Simulation summary

Calculations on the band of the torsion of CH3 bonded to C (one mode per cell) at the reacting site after the step O-HfCl3* + tBuOH → O-HfCl2(OtBu)* + HCl (earlier: HfCl4 binds at O-H and loses Cl as HCl) on hydroxylated α-cristobalite SiO2(101) (single silanols, 4.9 OH/nm²) (supercell cross-section 1.6 nm²) with GGA-PBEsol (remark: such values missed their lab check in r2SCAN+rVV10; the product may have lower forms) yield a harm. freq. of 274 cm⁻¹.